Computed values

According to RPBE//r2SCAN+rVV10, the etch step (*Si)SiF3 + Cl(g) → *Si• + SiClF3(g) (Cl• breaking the last Si-Si back bond; once the site has reacted with 2 F2) on Si(110) whose top-layer Si atoms each carry one F (cell area 1.25 nm²) (remark: not checked against measurements) has an energy to desorb the gaseous product of -0.53 eV.
According to RPBE//r2SCAN+rVV10, the etch step (*CH2)2(*O)SiF + HF(g) + NH3(g) → (*CH2)2SiF2 + *OH + NH3(g) (HF breaking the Si-O back bond, with NH3 as the proton's relay; CH2 in place of two of the site's O neighbours) on hydroxylated (101) face of α-cristobalite (SiO2) bearing 4.9 Q³ silanols per nm² (in-plane cell area of 1.63 nm²) (remark: not checked against measurements; a better way to the gas may need less) has an E_des of the gaseous product of -0.14 eV.